B$_{4}$As$_{3}$P [P$\bar{4}$3m]; RPA@r2SCAN; formation energy referenced to the F$\bar{4}$3m phases of BP and BAs: 16.11 meV per atom
Rb$_{2}$KMnF$_{6}$ [I4/m], fluorine-site sulfur ($\mathrm{S_{F}}$) (4-fold site), 1 in 18; WC; total magnetization of the cell: 11 μ_B; largest atomic spin magnetic moment: 3.619 μ_B
Sc$_{2}$Zr$_{2}$O$_{7}$(1 1 0) slab [C2/m], 10.6 Å film; r2SCAN+rVV10 (remark: doubtful: the cells may differ in a second way, such as a distortion that only some of them made, so their differences needn't come from the stated change); theoretical E$_{gap}$: 4.44 eV
ordered ZnS$_{0.1}$Te$_{0.9}$ [P1], neutral tellurium-site vacancy ($\mathrm{V_{Te}}$) (site 6 of 9), 40-atom cell; HSE06; theoretical largest gap near E$_{F}$: 1.719 eV; theoretical energy separation between the highest filled and lowest empty states: 1.719 eV